We ran r²SCAN on the (100) surface of Ba(AsF6)(BF4) (Pnma) (ending in 3 F over F, As and 3 F) and found that its filled surface states above valence top is 0.80 eV and its tensile surface stress averaged over directions is 0.4 N/m.

We ran r²SCAN on the (111) surface of Ba2YTaO6 (Fm-3m) (ending in half a plane of Y over BaO3, from the bulk band edges) and found that its electron affinity is -0.87 eV.

We ran r²SCAN on a (-221) slab of V7S8 (P-1, triclinic) (outermost layer V7S8, subsurface V7S8) and found that its mean surface energy is 1.28 J/m² and its mean tensile surface stress averaged over directions is 0.0 N/m.

When Sr-åkermanite (Sr2MgSi2O7) is calculated with r²SCAN, the energy above hull is 0.0 meV/atom, the cohesive energy is 6.12 eV/atom and the density is 3.68 g/cm³.

We ran r²SCAN on a (010) slab of MgGaF5 (C2221, orthorhombic) (outermost layer a half-occupied layer of F, subsurface Ga) and found that its filled surface states above valence top is 1.50 eV and its tensile surface stress averaged over directions is 0.0 N/m.

We ran r2SCAN with HSE06 band edges on F on the Se site in ordered Cd0.2Zn0.8Se (R3m, rhombohedral) (Wyck. 3a, frac. coords. 0 0 0.64) (remark: further charges may be stable) and found that its transition level above valence band (+1/-1) is 1.14 eV and its transition level below conduction band (+1/-1) is 0.77 eV.

We ran r²SCAN on a (10-10) slab of NiAs-type AlAs (P63/mmc, hexagonal) (outermost layer As, subsurface 2 Al) and found that its work function is 5.42 eV.

When the Mo interstitial in monoclinic HfO2 (growth conditions most conducive to defect formation) is calculated with r2SCAN with HSE06 band edges (remark: further charges may be stable), the formation energy with Fermi level at valence band top (charge +6) is -7.81 eV, the formation energy with Fermi level at valence band top (charge +5) is -7.33 eV, the formation energy with Fermi level at valence band top (charge +4) is -5.97 eV, the formation energy with Fermi level at valence band top (charge +3) is -4.04 eV, the formation energy with Fermi level at valence band top (charge +2) is -1.35 eV and the formation energy with Fermi level at valence band top (charge +1) is 2.05 eV.

When a (10-10) slab of Nb7Ru6B8 (P6/m, hexagonal) (outermost layer Ru, subsurface NbRu) is calculated with r²SCAN, the work function is 4.16 eV.

When a Zr vacancy defect complexed with F on the O site in monoclinic ZrO2 is calculated with r²SCAN (remark: the host may rearrange around F_O–v_Zr(0); F_O–v_Zr can rearrange into a lower defect; the host may rearrange around v_Zr(-1); v_Zr can rearrange into a lower defect), the binding energy (positive if they attract) (F_O(+1) + v_Zr(-1) → F_O–v_Zr(0)) is 0.90 eV.

We ran r²SCAN on a neutral Ca vacancy defect in Ca2B6O11 (P21/c, monoclinic) (4e (0.03, 0.01, 0.28), Ca-rich environment) and found that its formation energy is 10.88 eV.

We ran HSE on a zinc divacancy in sphalerite ZnTe (remark: v_Zn–v_Zn can rearrange into a lower defect) and found that its metastable transition level above valence band (-1/-2) is 0.47 eV and its metastable transition level below conduction band (-1/-2) is 1.77 eV.

We ran r2SCAN with HSE06 band edges on Sb on Ge's site in Dy3AgGeS7 (P63) (in the growth that favours it most) and found that its formation energy with Fermi level at valence band top (charge +1) is -0.08 eV, its formation energy with Fermi level at valence band top (charge 0) is 1.59 eV and its formation energy with Fermi level at valence band top (charge -1) is 3.40 eV.

When a (100) slab of K2AgBi (Cmcm, orthorhombic) (outermost layer K, subsurface AgBi) is calculated with r2SCAN+rVV10, the empty surface states below conduction bottom is 0.19 eV and the tensile surface stress averaged over directions is 0.4 N/m.

When a (100) slab of YPtZn (Pnma, orthorhombic) (outermost layer Y, subsurface Zn) is calculated with r²SCAN, the surface energy is 1.40 J/m².

When a Ga-on-Sr antisite defect in SrGaAlS4 (P4/nbm, tetragonal) is calculated with r2SCAN with HSE06 band edges (remark: further charges may be stable), the zero phonon line (electron capture at charge +1) is 2.29 eV, the relaxation energy (electron capture at charge +1) is 0.91 eV, the mean phonon energy (electron capture at charge +1) is 31 meV, the lower bound on the Huang Rhys factor (electron capture at charge +1) is 29.1, the classical barrier to nonradiative capture (electron capture at charge +1) is 0.53 eV and the emission peak if radiative (electron capture at charge +1) is 1.38 eV.